Computed values

formula  symmetry  case  theory  remark  result  observed
cubic nickel copper telluride NiCuTe  F-43m  -  hybrid DFT (HSE06)  -  volume 16.5 Å^3/atom  -
trigonal Se  P3_121  biaxially strained by +0.8% in the (11-20) plane  MACE-MPA-0+D3(BJ) (machine-learned potential)  -  E_strain 0.410 meV/atom; ⟨σ_∥⟩ (tension positive) 0.284 GPa  -
cubic rubidium lithium antimonide RbLi2Sb  Fm-3m  -  HSE12  without LO-TO splitting  top zone-centre optical mode 230 cm^-1  -
Ni2B  C2/m  -  r2SCAN+rVV10  -  near-Fermi-level density of states (DOS, window half-width ≈ 0.2 eV) 0.442 states/eV per atom  -
trigonal Ti-Ta-In compound Ti3TaIn2  P-3m1  -  DFT (r2SCAN)  -  D_calc 8.400 g/cm^3; average nearest-neighbor distance 2.817 angstrom; unit cell dimension a 4.677 angstrom; lattice parameter c 5.783 angstrom; average In-site bond length (11 nearest neighbors) 2.970 angstrom  -
hexagonal magnesium tin sulfide MgSnS2  P6_3mc  -  TASK  -  computed smallest valence-to-conduction band gap at the same k-point 2.902 eV  -
zinc-blende AlAs  F-43m  -  DFT (LDA)  -  Voigt–Reuss–Hill shear modulus 41.19 GPa; aggregate Young's modulus Y (VRH) 104.6 GPa; elastic modulus C11 112.8 GPa; elastic modulus C12 57.10 GPa; elastic modulus C44 53.58 GPa  shear modulus = 42.4 GPa, Young's modulus = 116 GPa, C11 = 119.3 GPa (zinc blende, 300 K), C12 = 57.5 GPa (zincblende), C44 = 59 GPa
orthorhombic ordered SrMnSn0.5Ge0.5  Imma  -  DFT-PBEsol  not the ground state  volume 24.6 Å^3/atom  -
monoclinic CdSbS2Br  C2/m  -  DFT (r2SCAN)  -  computed smallest valence-to-conduction band gap at the same k-point 1.880 eV  -
monoclinic KHBrI  Pm  -  RPA@r2SCAN  -  heat of formation -1.04 eV per atom  -
monoclinic ordered GaAs0.2Sb0.8  Cm  -  PET-MAD-S 1.6+D3(BJ) (machine-learned potential)  without LO-TO splitting  top zone-centre optical mode 248 cm^-1  -
V4SiTe8  F-43m  -  DFT-PBEsol  -  unit cell dimension a 10.74 angstrom; D_calc 6.714 g/cm^3; average nearest-neighbor distance 2.584 angstrom  -
TaVIr2O8  Immm  +1% biaxial strain in the (001) plane  N12  -  volume 10.8 Å^3/atom  -
monoclinic ordered AlP0.5Sb0.5  Cm  -  PET-OMAD-S (machine-learned potential)  -  lowest Γ-point phonon frequency excluding acoustic modes (imaginary reported as negative) 53.47 cm^-1  -
BiP3  R3  -  hybrid DFT (HSE06)  -  computed smallest valence-to-conduction band gap at the same k-point 1.155 eV  -
rhombohedral CuGePTe  R3m  -  DFT-PBEsol  -  computed energy band gap 0.00 eV  -
monoclinic ordered La2Se2.75S0.25  Pm  -  hybrid DFT (HSE06)  -  computed energy band gap 1.32 eV  -
A15 Ta3Sn  -  -  r2SCAN-L  -  computed energy band gap 0.00 eV  band gap = 0 eV (A15, a metal, no gap)
LaTiPt2Zn  I-4m2  -  SevenNet-l3i5 (machine-learned potential)  -  heat of formation -0.94 eV per atom  -
rhombohedral ordered Mg0.25Cd0.5Zn0.25S  R3m  -  DFT (r2SCAN)  -  heat of formation -1.05 eV per atom  -
tetragonal ordered Zr0.5Ti0.5Au4  P4/m  -  BEEF-vdW  -  heat of formation -0.30 eV per atom  -
orthorhombic Al2STe2  Imm2  -  DFT-PBEsol  -  v_t (polycrystal) 2.075 km s⁻¹; elastic Debye temperature θ_D 224.3 K  -
monoclinic ordered In0.25Ga0.5Al0.25P0.75Sb0.25  Cm  -  hybrid DFT (HSE06)  -  volume 23.7 Å^3/atom  -
LaYTl2S4  P2/m  -  DSH  -  computed energy band gap 2.56 eV  -
Ag5InF8  C2/m  -  DFT (LDA)  doubtful: it includes the strain energy of another functional's geometry  heat of formation -1.38 eV per atom  -
trigonal calcium indium sulfide Ca2In2S5  P-3m1  -  vdW-DF2  -  elastic modulus C33 46.99 GPa; elastic modulus C44 10.57 GPa; Poisson's ratio (Hill) 0.297  -
tau-MnAl  P4/mmm  uniaxial [100] strain of +0.5%  HISS  doubtful  volume 16.4 Å^3/atom  -
monoclinic ordered Ba0.25Sr0.25Ca0.5O2  C2/m  -  G0W0+BSE  -  E_b (lowest direct exciton) 2.230 eV; lowest optically allowed excitonic transition energy 5.089 eV; refractive index at 589 nm including excitonic effects 1.789  -
orthorhombic ordered BeCdS0.5Te1.5  Pmm2  -  DFT (r2SCAN)  -  D_calc 5.238 g/cm^3; average nearest-neighbor distance 2.515 angstrom; unit cell dimension a 4.107 angstrom; length of lattice vector b 4.175 angstrom; lattice parameter c 12.16 angstrom; average Cd-site bond length (4 nearest neighbors) 2.729 angstrom  -
cubic Ti-Ru-Co-Ga compound TiRuCoGa  F-43m  -  DFT-PBEsol  without LO-TO splitting  top zone-centre optical mode 258 cm^-1  -
Sr2CdAu  Amm2  -  MS-B86bl  -  near-Fermi-level density of states (DOS, window half-width ≈ 0.2 eV) 0.694 states/eV per atom; mean magnitude of the group velocity on the Fermi surface 4.338 10⁵ m/s  -
orthorhombic LuTiNO2  I2_12_12_1  -  HISS  -  computed energy band gap 3.04 eV  -